{"formula": "isolated slab with 4 metal-atom layers built from bulk ferroelectric Pca21 Hf0.5Zr0.5O2 in the (101) orientation", "case": "polar axis along c, alternating Hf and Zr planes, 1 OH⁻ adsorbed on the positive surface and 1 H⁺ on the negative surface per 37 Å² cell", "xc": "HSE06 on r2SCAN+rVV10 geometries", "remark": "not checked against measurements; sensitive to the arrangement of H", "vacuum level of the positively polarized surface relative to the negatively polarized surface [eV]": -0.14}
{"formula": "a free-standing (0001) film of 6 cation layers cut from wurtzite (P63mc) GaN", "case": "2×2 cell, with 3 × (OH⁻ added on the positive face and H⁺ added on the negative face) per 35 Å² cell", "xc": "LDA on r2SCAN+rVV10 geometries", "remark": "not checked against measurements; sensitive to the arrangement of H", "vacuum level of the positively polarized surface relative to the negatively polarized surface [eV]": 0.85}
{"formula": "isolated slab with 6 metal-atom layers built from bulk ferroelectric Pca21 ZrO2 in the (011) orientation", "case": "polar axis [001], no adsorbates", "xc": "HSE06 on r2SCAN+rVV10 geometries", "remark": "not checked against measurements; it may have no barrier to the lower form; only metastable", "vacuum level of the positively polarized surface relative to the negatively polarized surface [eV]": -1.17}